DFT results

α-gadolinium metaborate (10-1) surface, top layer 2 O, then B, from the bulk band edges; HSE06 hybrid DFT; IP 7.9 eV
monoclinic KCa(NH2)3 (001) surface (P2_1/c), top layer H, then NH (out of NH3), 2 H (out of NH3), N and K, from the bulk band edges; r2SCAN meta-GGA; IP 4.4 eV
monoclinic Sn2TeSe3 (20-1) surface (Pm), top layer Sn, then Se, Se, Sn and Te, from the bulk band edges; r²SCAN+rVV10; IP 5.3 eV
monoclinic Ca2AlMoO6 (001) surface (P2_1/c), top layer 2 O, then AlMo, from the bulk band edges; r²SCAN+U; IP 5.0 eV
Ca2Bi (I4/mmm), (101) surface, ending in Ca over Ca and Bi, from the bulk band edges; r²SCAN+rVV10; IP 2.9 eV
C2H5CdN3O5S (P-1), (110) surface, ending in H over H, H, H, O, O, CN and H, from the bulk band edges; HSE06 hybrid DFT; IP 7.7 eV
orthorhombic LaTa3O9 (010) surface (Pnma), top layer a half layer of LaO3, then 2 O, from the bulk band edges; HSE06 hybrid DFT; IP 7.3 eV
monoclinic Sr2Ca3Sb4 (010) surface (P2_1/c), top layer Sr, then Ca, from the bulk band edges; r²SCAN+rVV10; IP 2.8 eV
orthorhombic calcium metaplumbate (100) surface (Pnma), top layer 2 O, then CaO, from the bulk band edges; HSE06 hybrid DFT; IP 7.3 eV
Sr2MnZrO6 (Fm-3m), (311) surface, ending in SrO (out of SrO3) over Mn, from the bulk band edges; HSE06 hybrid DFT; IP 5.0 eV
C4H4CdN4O6 (P21/c), (100) surface, ending in half a plane of O over N, O, O, O, H, H, half a plane of O and H, from the bulk band edges; r²SCAN+rVV10; IP 7.7 eV
tetragonal Zn2SnSiP4 (110) surface (I-4), top layer ZnSnP2, then P, from the bulk band edges; HSE06 hybrid DFT; IP 5.7 eV
cubic perovskite CsCdF3 (Pm-3m), (110) surface, ending in half a plane of F over CsCdF, from the bulk band edges; r2SCAN meta-GGA; IP 7.8 eV
zuktamrurite (iron diphosphide), (010) surface plane, top layer P, then Fe, from the bulk band edges; HSE06 hybrid DFT; IP 6.4 eV
tetragonal lanthanum copper oxysulfide (101) surface (P4/nmm), top layer La, then CuO, from the bulk band edges; HSE06 hybrid DFT; IP 3.2 eV
anti-Ruddlesden-Popper Ca4Sb2O (I4/mmm), (101) surface, ending in CaO over Ca, from the bulk band edges; HSE06 hybrid DFT; IP 2.6 eV